Calculated properties

compound  symmetry  system  functional  remark  ΔE_f [eV]
LiSrTiH6  F-43m  neutral Sr vacancy, 36-atom cell, from the pure elements  GGA-PBEsol  -  0.81
Al3As2P  P3m1, #156  neutral As_P defect, 24-atom cell, from the pure elements  WC  -  0.27
Ga3InS2Se2  P3m1, #156  neutral V_Se defect (site 2 of 2), 32-atom cell, from the pure elements  r2SCAN+D3(BJ)  -  3.30
CoPd2RuSi8  P2/m, #10  neutral Si_Pd defect (site 1 of 2), 24-atom cell, from the pure elements  DFT-LDA  -  2.04
C3GeSi3Sn  P3m1, #156  neutral Sn_Ge defect, 32-atom cell, from the pure elements  PET-OMat-S (machine-learned potential)  -  1.18
Al3As4B  R3m, #160  neutral As_B defect, 32-atom cell, from the pure elements  MACE-MPA-0+D3(BJ) (machine-learned potential)  -  -0.90
AsGa2Sb  R3m, #160  neutral V_Ga defect (next to 4 As), 32-atom cell, from the pure elements  GGA-PBE  doubtful: it includes the strain energy of another functional's geometry  2.37
CoNi4Si10  Immm, #71  neutral V_Si defect (next to 4 Ni), 30-atom cell, from the pure elements  r²SCAN  doubtful: it includes the strain energy of another functional's geometry  1.18
Si8Ti3Zr  C222, #21  neutral Si_Ti defect (site 2 of 2), 24-atom cell, from the pure elements  GGA-PBE  -  4.19
SSe3W2  P3m1, #156  neutral V_S defect, 24-atom cell, from the pure elements  SevenNet-0+D3(BJ) (machine-learned potential)  -  3.60
fluorite-type cobalt disilicide  -  neutral N_i defect, 24-atom cell, Co-rich  PET-OMat-S (machine-learned potential)  -  1.78
B2K3Na3S6  P-1, #2  neutral V_S defect (site 2 of 3), 28-atom cell, from the pure elements  GGA-PBE  doubtful: it includes the strain energy of another functional's geometry  3.78
HfZrCN  R3m  neutral Hf vacancy, 28-atom cell, from the pure elements  PET-OMat-S (machine-learned potential)  -  5.26
As2GaIn2P  P3m1, #156  neutral As_i defect, 24-atom cell, from the pure elements  GGA-PBE  doubtful  2.12
Co2FeAl  Fm-3m  neutral Fe vacancy, 32-atom cell, from the pure elements  MACE-MPA-0 (machine-learned potential)  -  1.95
In4S5Se  C2, #5  neutral S_Se defect, 40-atom cell, from the pure elements  GGA-PBEsol  doubtful: it includes the strain energy of another functional's geometry  -0.17